Crystal	Case	Method	Remark	Result
dissociation of adsorbed H2O into adsorbed OH and H on O-precovered Mo(110) (10.7 O atoms per nm²)	surface cell area 1.12 nm²	RPBE//rev-vdW-DF2	not checked against measurements; the layer rearranges into a lower form than its reference; the layer has a lower arrangement that the search missed	ΔE of reaction with adsorbates at infinite separation -0.80 eV
the reaction NHN* → N2* + H* on Ru(0001)	-	rev-vdW-DF2	not checked against measurements	ΔE of reaction with adsorbates at infinite separation -0.78 eV
bare W(110) slab	reaction HfCp(NMe2)3 → C11H22HfN3* + H* (by C-H scission; HfCp(NMe2)3 = (cyclopentadienyl)tris(dimethylamido)hafnium) at a full inhibitor layer of aniline (bound by aniline → C6H6N* + ½ H2; 2.0 per nm²), less one molecule per cell,, 1.48 nm² supercell	r2SCAN+rVV10	not checked against measurements	final-state energy with products adsorbed, relative to reactants at infinite separation -3.94 eV
amorphous SiO2 with 4.1 OH per nm²	reaction MoOF4 → MoOF3* + F* at a full inhibitor layer of bis(dimethylamino)dimethylsilane (bound by SiMe2(NMe2)2 + H* → SiC4H12N* + C2H7N; 2.1 per nm²), 1.45 nm² cell	rev-vdW-DF2//r2SCAN+rVV10	not checked against measurements; a product has no bond to the surface, and might desorb; one patch of a glass that a learned potential made; the slab has a lower form	final-state energy with products adsorbed, relative to reactants at infinite separation -0.55 eV